harmonic transition-state theory on RPBE//rev-vdW-DF2 run on Al(C₂H₅)₃* + Ti(CH₃)Cl₃* -> Al(C₂H₅)₃Cl* + Ti(CH₃)Cl₂* on γ-TiAl(110) with Al termination (remark: the saddle is only one stage's, and another may be higher; DFT didn't follow the whole path) finished: log10 k_fwd (s⁻¹ per site, unit coverages) at 200 °C = 10.1, log10 k_fwd (s⁻¹ per site, unit coverages) at 300 °C = 10.9, log10 k_fwd (s⁻¹ per site, unit coverages) at 400 °C = 11.4
HSE06-D3(BJ)//r²SCAN+rVV10 run on amorphous Si3N4 with 4.3 NH2 and 4.3 NH per nm², FC6H4NH2 adsorbed, 1.16 nm² cell (remark: not checked against measurements; one patch of a glass that a learned potential made; the reference surface relaxed to a lower form; the slab has a lower form) finished: molecular E_ads, negative for exothermic adsorption = -0.99 eV
LAK ΔSCF on r²SCAN geometries run on amorphous multicomponent oxide with In, Ga and Zn cations in a mole ratio of 5:1:6, O atom (neighbours Ga at 1.86 Å (which has 4 O), Zn at 1.96 Å (4 O), In at 2.15 Å (5 O), Zn at 2.29 Å (4 O); 2.83 Å from the defect) at an O vacancy (charge +2; the missing O was bonded to 1 In, 1 Ga and 2 Zn; nearest metals In at 2.2 Å, Zn at 2.6 Å, Zn at 2.8 Å, Ga at 2.9 Å and Zn at 3.0 Å) (remark: not checked against measurements; a learned potential made the glass; the structure isn't a minimum in HSE06; without the cell's charged background, about 0.2 eV higher per unit of positive charge) finished: O 1s core-level binding energy shift relative to the O average in the defect-free film = 0.73 eV
r²SCAN+rVV10 run on amorphous Ta₂O₅ surface at a coverage of 4.7 OH per nm², N atom (in C6H18N3Ti; bonded to 2 C and Ti; accepting an H bond from O; one of 3 alike) of the adsorbed product of the step O-H* + Ti(NMe2)4 → O-Ti(NMe2)3* + HNMe2, at a coverage of 0.79/nm² (remark: one small patch, and a learned potential made the glass; the surface is metastable, as it has a lower form; the product may have lower forms) finished: nitrogen–carbon bond length = 1.46 angstrom, nitrogen–titanium bond length = 1.98 angstrom, H···A distance as acceptor A in O–H···A = 1.82 angstrom, Δz above the uppermost heavy atom of the adsorbate-free surface = 0.2 angstrom
DD-r²SCAN run on 4H-silicon carbide, carbon–silicon divacancy (Va_C–Va_Si), quasi-cubic (k) C and Si sites, total magnetic moment 1 μ_B for q = -1 and 0 μ_B for q = -2, metastable configuration for q = -2 (remark: such values missed their lab check) finished: photoluminescence linewidth at 0 K for recombination of a conduction-band electron with the defect in charge state -1 = 0.40 eV, FWHM at 0 K of the luminescence from hole capture by a centre of charge -2 = 0.38 eV
B2GP-PLYP-D3(BJ)//ωB97X-D3(BJ) run on gas-phase dissociative electron attachment e⁻ + TaF4(NHtBu) → TaF4 + NHtBu⁻ (remark: not checked against measurements) finished: 0 K thermochemical threshold energy = 3.46 eV
LAK on r²SCAN geometries run on amorphous multicomponent oxide with In, Ga and Zn cations in a mole ratio of 2:1:2, O atom (bonded to 1 In and 3 Zn at 1.97 to 2.15 Å), non-defective cell, melt-quench realization 1 (remark: such values missed their lab check; a learned potential made the glass; the sign means little, as η is near 1) finished: C_Q (e²qQ/h) of ¹⁷O = -2.18 MHz
DFT-PBEsol run on wurtzite-type AlN with scandium substituted on 25% of the cation sites, film orientation (0001), biaxial strain -3%, one Al₃₆Sc₁₂N₄₈ SQS, switching path: uniform, via layered hexagonal (remark: the same calculation in r2SCAN+rVV10 missed its lab check; real films switch at far lower fields) finished: forward-switching intrinsic Ec, from the steepest gradient of the energy–polarization path = 37.6 MV/cm, homogeneous-switching coercive field from the path's steepest slope, backward = 37.5 MV/cm
r²SCAN+rVV10 run on Si₀.₅Ge₀.₅(100)-(2×1), with one Cl on each dimer atom, etch step (*Si)SiCl3 + H(g) → *Si• + SiHCl3(g) (H• breaking the last Si-Si back bond; once the site has reacted with 2 Cl2), simulation cell with a 1.22 nm² cross-section parallel to the surface (remark: not checked against measurements; includes the strain of a crowded layer; one random arrangement of the alloy; other bonds change too) finished: overall reaction energy, separated reactants to separated products = -3.49 eV, reaction energy from the separated reactants to the adsorbed products, before desorption = -3.79 eV, energy change on desorption of the gaseous product = 0.31 eV
RPBE//rev-vdW-DF2 run on CoSi(100) slab with Co/Si termination and a NH adsorbate layer, 1.17 nm² of surface per periodic cell (remark: not checked against measurements; the surface itself rearranges; at best metastable in rev-vdW-DF2) finished: adsorbate formation energy averaged over the layer, 15.4 nm⁻², with chemical potentials set by NH₃(g) and H₂(g) = 1.05 eV, adsorbate formation energy averaged over the layer, 16.2 nm⁻², with chemical potentials set by NH₃(g) and H₂(g) = 1.09 eV, adsorbate formation energy averaged over the layer, 17.1 nm⁻², with chemical potentials set by NH₃(g) and H₂(g) = 1.15 eV
RPBE//rev-vdW-DF2 run on reaction RuO4* → RuO3* + O* on Al-terminated RuAl(100) precovered with 16.7 O per nm², 1.07 nm² of surface per periodic cell (remark: the layer has a lower arrangement that the search missed; the surface itself rearranges; the layer rearranges into a lower form than its reference; a reactant or product has no intact minimum; it binds differently on the clean surface) finished: change in transition-state energy from the clean surface, with both energies relative to the gas = 3.52 eV
PBEsol ΔSCF on r²SCAN+rVV10 geometries run on Mo(110) surface with a 1/2 ML (2×1) oxygen overlayer in threefold sites, surface Mo atom (bonded to O and 9 Mo, and to N and 2 F of the adsorbate; 0.9 Å below the adsorbate-free surface's top heavy atom) beside reacted NF3 (split into N (on Mo) and 3 × F (on Mo)), at a coverage of 0.89/nm² (remark: its lab check passed, but had no case like this; other products may be lower) finished: Mo 3d5/2 core-level binding energy (CLBE, Fermi-level reference, aligned to one measured peak) = 228.59 eV, XPS chemical shift of Mo 3d5/2 from the substrate component = 0.69 eV
scalar-relativistic r²SCAN run on free pair of neutral boron and iron atoms, energetically most favorable electronic state identified finished: E_HOMO at R = 0.35 Å = -3.00 eV, E_HOMO at R = 0.4 Å = -2.98 eV, E_HOMO at R = 0.45 Å = -2.99 eV, E_HOMO at R = 0.5 Å = -3.02 eV, E_HOMO at R = 0.6 Å = -3.13 eV, E_HOMO at R = 0.7 Å = -3.35 eV
DFT-r2SCAN run on Au in Fm-3m, Pt on Au's site (remark: the same calculation in PBEsol missed its lab check) finished: triply degenerate eigenvalue of the elastic dipole tensor (> 0 for dilatation of the crystal) = -2.5 eV
r²SCAN+rVV10 run on ferroelectric o-phase (Pca21) ZrO₂ (001) layer between two grounded O-terminated IrO₂ (100) contacts, 8 cation planes thick, rutile IrO2 strained to fit the film, single domain, polarization counted from cubic fluorite, polarity named as it started, at the interface that the polarization points away from (remark: not checked against measurements; the film didn't stay uniform, so its phase and any polarization are only the starting ones; an electrode reconstructed; an interface reacted; the film reconstructed here) finished: density of atomic contacts across the interface between film-side Zr and electrode-side Ir = 15.0 per nm², smallest interatomic separation between film-side Zr and electrode-side Ir = 2.77 angstrom, mean interfacial bond length between film Zr and electrode Ir = 3.40 angstrom
DFT (LDA) run on (La, Al) co-substituted perovskite SrTiO₃ (1 La on Sr sites and 1 Al on Ti sites per 4 formula units), lowest arrangement found, (001) film clamped to the lattice of LaNiO3, space group P2, pseudocubic axes a ≤ b (remark: the same calculation in PBEsol on the r2SCAN+rVV10 structure missed its lab check; for one orientation of the dopants) finished: clamped-ion permittivity ε∞,a = 5.66, optical dielectric constant along the b axis = 5.80, c-axis electronic dielectric constant = 5.67